DFT results

| Compound | Space group | System | Method | Formation energy with Fermi level at valence band top (charge +3) [eV] | Formation energy with Fermi level at valence band top (charge +2) [eV] | Formation energy with Fermi level at valence band top (charge 0) [eV] | Formation energy with Fermi level at valence band top (charge -1) [eV] |
|---|---|---|---|---|---|---|---|
| rhombohedral YRbS₂ | No. 166 | N on the S site, in the growth that favours it most | r²SCAN+rVV10 with HSE06 band edges | 1.34 | 0.77 | 2.33 | 3.26 |